Computed values

monoclinic Mg₂Si₂AsP₃ [C2], (210) face
functional: DFT-r2SCAN
specific surface energy: 0.88 J/m²

orthorhombic Be₃WN₄ [Pmn2₁], temperature: 300, mass of: W, mass: 14.0
functional: Boltzmann equation in r²SCAN, with W's mass set to 14
κ_l,avg (300 K, BTE, r2SCAN, mass of one element modified): 67.33 W m⁻¹ K⁻¹
r2SCAN Boltzmann-transport lattice thermal conductivity κ_l along the best-conducting direction at 300 K after mass substitution on one element: 73.42 W m⁻¹ K⁻¹
lattice thermal conductivity along the least conductive direction at 300 K (BTE, r2SCAN, one element's atomic mass modified): 61.86 W m⁻¹ K⁻¹
r2SCAN-BTE phonon thermal conductivity anisotropy factor (highest/lowest direction) at 300 K after changing the atomic mass of one element: 1.19
direction-averaged κ_L at 300 K without isotope scattering (r2SCAN phonon BTE, modified atomic mass for one element): 67.75 W m⁻¹ K⁻¹
mean fractional linewidth ⟨Γ/ω⟩ at T = 300 K from the phonon BTE (r2SCAN, one element assigned a different mass): 0.40 %

CsRbSc6In6(NO2)2F40 [Pm]
functional: DFT-HSE06
computed bandgap: 4.99 eV

MnCoAl2 [Cmcm]
functional: DFT-r2SCAN
net magnetic moment μ: 0.00 μB per atom

orthorhombic BiTi₂O₅ [Pbam]
functional: r²SCAN+U+rVV10
highest magnetic moment on any atom: 0.62 μ_B
volume magnetization μ_0M: 0.00 T
energy gain of the FM state over the most stable alternative spin configuration: -44 meV per magnetic atom

cubic Sr₂AlAsO₆ [Fm3̄m]
functional: DFT-r2SCAN
ρ: 5.77 g cm⁻³
ΔE vs. competing phases: 115 meV/atom
atomisation energy per atom: 5.37 eV atom⁻¹

cubic Mn₇Ir [Fm3̄m]
functional: DFT-r2SCAN
mean atomic volume: 13.9 Å³/atom

orthorhombic Nb₂MoO₆ [Pbcn]
functional: DFT-r2SCAN
ΔE_f: -2.56 eV atom⁻¹

tetragonal NaMn₄N₄ [I4/m]
functional: DFT-r2SCAN
ΔE_f: -0.52 eV atom⁻¹

tetragonal MgMnNi₄Al₂ [I4/mmm]
functional: DFT-r2SCAN
ΔE_f: -0.42 eV atom⁻¹

orthorhombic HfSn₃ [Cmmm]
functional: DFT-r2SCAN
mean atomic volume: 25.8 Å³/atom

orthorhombic Sc₂Pd₃PtGa₂ [Pmc2₁]
functional: DFT-r2SCAN
computed bandgap: 0.00 eV

MnCrTh2S6 [P21/c]
functional: DFT-r2SCAN
maximal altermagnetic spin-splitting energy: 0.20 eV
average altermagnetic (AM) splitting of opposite-spin bands: 0.055 eV
E(lowest non-altermagnetic order) − E(lowest altermagnetic order): 0.0 meV per magnetic atom

Ni3PdSb3 [R-3m]
functional: DFT-r2SCAN
ΔE_f: -0.26 eV atom⁻¹

triclinic RhNb₂O₇ [P1]
functional: r²SCAN+rVV10
net magnetic moment μ: 0.00 μB per atom

half-Heusler MnAuSn
functional: DFT-r2SCAN
ρ: 9.64 g cm⁻³
ΔE vs. competing phases: -28 meV/atom
atomisation energy per atom: 3.56 eV atom⁻¹
DOS at the Fermi level: 0.28 per eV per atom